Simulation summary

We ran G₀W₀@r2SCAN on BeLiO4P [I-4, No. 82] and found that its offset of the lowest direct bandgap above the fundamental bandgap in one-shot GW before excitonic corrections is 0.56 eV.